Calculated properties

When Ruddlesden–Popper Sr₃Ti₂O₇ (I4/mmm, No. 139) is calculated with PBE, the enthalpy of formation is -3.09 eV/atom.